- amorphous Al2O3 with 7.2 OH per nm², surface O atom (bonded to H and 2 Al; donating an H bond to O; 2.5 Å below the adsorbate-free surface's top heavy atom) beside intact adsorbed BCl3, coverage 0.90 per nm²: r²SCAN ΔSCF on r²SCAN+rVV10 geometries (remark: its lab check passed, but had no case like this; one small patch, and a learned potential made the glass; the surface is metastable, as it has a lower form; a bond of the surface opens) O 1s XPS peak position on a binding-energy scale zeroed at the adsorbate-free surface's vacuum level and calibrated with one measured line 538.11 eV, XPS chemical shift of O 1s from the substrate component 2.08 eV, initial-state contribution to the O 1s core-level shift relative to the substrate peak 1.47 eV, core-hole screening contribution to the O 1s BE shift relative to the substrate signal 0.61 eV
- α-cristobalite SiO2(101) with 4.9 single silanols per nm², surface O atom (bonded to Si, and to Mg of the adsorbate; 0.3 Å below the adsorbate-free surface's top heavy atom) beside the adsorbed product of the step Mg-O-H* + Hf(NMe2)4 → Mg-O-Hf(NMe2)3* + HNMe2 (earlier: MgCp2 binds at O-H and loses Cp as CpH, then H2O replaces the grafted group's Cp with OH, releasing CpH), coverage 0.61 per nm²: r²SCAN ΔSCF on r²SCAN+rVV10 geometries (remark: its lab check passed, but had no case like this; the product may have lower forms) O 1s XPS peak position on a binding-energy scale zeroed at the adsorbate-free surface's vacuum level and calibrated with one measured line 535.77 eV, XPS chemical shift of O 1s from the substrate component -2.20 eV, initial-state contribution to the O 1s core-level shift relative to the substrate peak -1.95 eV, core-hole screening contribution to the O 1s BE shift relative to the substrate signal -0.25 eV
- hydroxylated (001) face of monoclinic-phase HfO2 bearing 7.6 bridging OH groups per square nanometer, surface O atom (bonded to 2 Hf, and to Hf of the adsorbate; 0.2 Å below the adsorbate-free surface's top heavy atom) beside the adsorbed product of the step O-H* + HfCl4 → O-HfCl3* + HCl, adsorbate coverage of 0.95 per nm²: r²SCAN ΔSCF on r²SCAN+rVV10 geometries (remark: its lab check passed, but had no case like this; the product may have lower forms) O 1s XPS peak position on a binding-energy scale zeroed at the adsorbate-free surface's vacuum level and calibrated with one measured line 535.48 eV, XPS chemical shift of O 1s from the substrate component 0.18 eV, initial-state contribution to the O 1s core-level shift relative to the substrate peak 0.05 eV, core-hole screening contribution to the O 1s BE shift relative to the substrate signal 0.13 eV